Simulation summary

cesium ad-atom on a single freestanding sheet of 2H-phase WSe2 by r²SCAN+rVV10 (remark: depends on the cell's size; not checked against measurements) -> binding energy of the free neutral atom to the sheet (positive if bound) 1.58 eV
Ca-substituted m-phase ZrO2 (P21/c) with a Ca cation fraction of 6.25% and a compensating O-vacancy fraction of 3.12%, on a (001) polar-phase template at 0% epitaxial strain, in its own energetically favored orientation, one Zr30Ca2O62 quasirandom configuration by r²SCAN+rVV10 -> ECN of Ca 5.9, average bond length l_av of Ca 2.260 Å, ECN of Zr 6.5, average bond length l_av of Zr 2.132 Å, ECN of O 3.4, average bond length l_av of O 2.138 Å